Simulation summary

Formula  Case  Theory  Remark  Result
As monovacancy near the interface of Al2O3-capped, Ga-terminated GaAs(001)  IF 1, upper cation-terminated (001) GaAs face against Al2O3, depth 7.6 Å in GaAs, NN: 4 Ga  hybrid DFT (HSE06)  one site in one model; one charge is only metastable; this method missed its lab check  thermodynamic charge-state transition energy (+3/+1) from the valence band top of GaAs -0.15 eV; EC − Et (+3/+1, GaAs) 1.40 eV; +3/+1 CTL referenced to the VBM of amorphous Al2O3 2.58 eV; CTL (+3/+1) depth below the a-Al2O3 CBM 2.86 eV; thermodynamic charge-state transition energy (+2/+1) from the valence band top of GaAs -0.33 eV; EC − Et (+2/+1, GaAs) 1.58 eV
V_As defect in the interface region of HfO2 on GaAs(110)  at 7.1 Å into GaAs off interface 1, the GaAs (110) upper face bordering HfO2, with bonds to 4 Ga  TASK  one site in one model; the defect moves or rebonds away from this site; the same calculation in HSE06 missed its lab check  thermodynamic charge-state transition energy (-1/-3) from the valence band top of GaAs 0.84 eV
a P vacancy near the interface of pseudomorphic In0.5Ga0.5P on GaAs(001)  6.3 Å into the In0.5Ga0.5P from interface 1, at a site bonded to 2 Ga + 2 In  TASK  one site in one model; the same calculation in HSE06 missed its lab check  thermodynamic charge-state transition energy (+1/-1) from the valence band top of GaAs 0.75 eV